DFT results

Calculations on dissociative electron attachment to gas-phase SiCl₂(OH)₂ producing SiCl₂(OH)⁻ and OH with ωB97M-V//ωB97X-D3(BJ) (remark: not checked against measurements) yield a 0 K thermochemical limit for the reaction of 3.00 eV.

With PBE0-D3(BJ)//ωB97X-D3(BJ), we obtain for gas-phase negative ion formation via e⁻ + SiF₂Br → SiFBr + F⁻ (remark: not checked against measurements) a 0 K thermochemical limit for the reaction of 1.38 eV.